r2SCAN+SOC run on Ta2MoGa [Fm-3m], on the lattice of Ta2MoHg finished: theoretical band gap = 0.00 eV
PBE+D3(BJ) run on Br7ClTaY [P1, triclinic], (100) in-plane biaxial strain of +2.4% (remark: doubtful) finished: mean electron mass = 1.91 electron masses
MACE-MPA-0+D3(BJ) (machine-learned potential) run on BaO2STi [Pmm2, orthorhombic] (remark: without LO-TO splitting) finished: top optical phonon = 705 cm⁻¹
PBEsol run on N2TaV [P3m1, trigonal] finished: energy of formation = -1.11 eV per atom
r2SCAN run on O6Pb2SnTi [Pmm2, orthorhombic] (remark: doubtful: it includes the strain energy of another functional's geometry) finished: energy of formation = -2.12 eV per atom
PBE+D3(BJ) run on ordered WS0.25Se1.75 [Pm, monoclinic], +1% biaxial strain in (001), no Poisson relaxation finished: hole mass (harmonic mean over directions) = 0.787 m_e, energy relative to the unstrained cell = 2.812 meV/atom, mean in-plane stress, positive in tension = 2.352 GPa
PBEsol run on As2Ga2InSb [P3m1, trigonal] finished: bulk modulus = 57 GPa
PET-OMat-S (machine-learned potential) run on Al3CoTaTi [Amm2, orthorhombic], (010) in-plane biaxial strain of +2.25% finished: volume = 15.3 Å³ per atom
PBEsol run on orthorhombic BF4Na finished: longest distance from B to its first shell of neighbours = 1.408 Å
PBEsol run on Ca2O6PbTi [Fm-3m, cubic] finished: mean electron mass = 0.38 electron masses
MACE-MPA-0 (machine-learned potential) run on TeZn, (001) in-plane biaxial strain of +3% finished: energy relative to the unstrained cell = 8.667 meV/atom, mean in-plane stress, positive in tension = 1.514 GPa
LDA run on CoRhRuTa [Pmmm, orthorhombic], at 7.5 GPa finished: theoretical band gap = 0.00 eV
r2SCAN run on As2In7P5 [C2, monoclinic], C2 site ordering, fraction of unlike pairs = 43% finished: energy of formation = -0.38 eV per atom
SevenNet-0 (machine-learned potential) run on ordered CdSe0.5Te0.5 [Pmn2_1, orthorhombic] finished: lowest optical phonon at the zone centre (negative if imaginary) = 29.84 cm⁻¹
r2SCAN run on ordered CdS0.75Se0.25 [P3m1, trigonal] finished: lattice constant a = 4.207 Å, lattice constant c = 13.69 Å, density = 4.944 g/cm³, mean distance to the nearest neighbour = 2.560 Å
PBEsol run on Zr2SnPtS8 [C2/c] (remark: doubtful) finished: hole mass (harmonic mean over directions) = 0.704 m_e
PBEsol run on In2Te5 [I4/m, tetragonal], under uniaxial strain of +2.25% in the [001] direction (remark: without LO-TO splitting) finished: top optical phonon = 184 cm⁻¹
r2SCAN+D3(BJ) run on Nb3Se7TeW [P3m1, trigonal], +1.5% biaxial strain in (0001), no Poisson relaxation finished: energy relative to the unstrained cell = 5.634 meV/atom, mean in-plane stress, positive in tension = 2.837 GPa
PBEsol run on Co3Cu2 [P-3m1], +2.4% uniaxial strain along [0001] finished: density of states within about 0.2 eV of the Fermi level = 0.708 states/eV per atom, spin polarisation near the Fermi level = -51.81 %, largest spin moment on one atom = 1.569 μB, energy relative to the unstrained cell = 5.503 meV/atom, uniaxial stress, positive in tension = 7.036 GPa
LDA run on cubic HfO2 [Fm-3m, cubic] (remark: doubtful: it includes the strain energy of another functional's geometry) finished: energy relative to the Pca21 structure = 34.27 meV/atom
MACE-MPA-0 (machine-learned potential) run on O6PbSc2Zr [Pmn2_1, orthorhombic], under uniaxial strain of +4.5% in the [100] direction finished: volume = 13.2 Å³ per atom
PBE run on ScInS3, sheet finished: lowest optical phonon at the zone centre (negative if imaginary) = 34.89 cm⁻¹
r2SCAN run on Cd3STe2 [Cm, monoclinic], +2.4% biaxial strain in (001), no Poisson relaxation finished: mean electron mass = 0.09 electron masses
PBEsol run on Ge2Pd2Th [I4/mmm, tetragonal] finished: density of states within about 0.2 eV of the Fermi level = 0.448 states/eV per atom
PBEsol run on HfMoN3Ru [I4mm, tetragonal] finished: density of states within about 0.2 eV of the Fermi level = 0.750 states/eV per atom
PBEsol run on CFeO2Sr [P4/mmm, tetragonal], [001] axis strained by -4.5%, remaining dimensions unchanged finished: net moment = 0.32 μB per atom
MACE-MPA-0 (machine-learned potential) run on Ge4NiRu [R-3m, rhombohedral] finished: lowest optical phonon at the zone centre (negative if imaginary) = 54.53 cm⁻¹
MACE-MPA-0 (machine-learned potential) run on MnTe2Zn [P-3m1, trigonal] finished: volume = 24.5 Å³ per atom
r2SCAN run on MoS4Se2W2, 2D form, biaxial strain ε∥ = -1.5% (remark: doubtful) finished: electron affinity = 4.04 eV
vdW-DF2 run on BaSrTiRuO6 [P4mm] (remark: doubtful) finished: spin polarisation near the Fermi level = 10.12 %, largest spin moment on one atom = 0.240 μB
PBE+U run on Ho2GdOsNi [C2/m] finished: lattice constant a = 13.38 Å, lattice constant b = 4.009 Å, lattice constant c = 9.384 Å, β of the conventional cell = 111.3 °
HSE06@PBE run on HfO8Si2Sn [I-4m2, tetragonal], (001) in-plane biaxial strain of -2.4% finished: theoretical band gap = 4.73 eV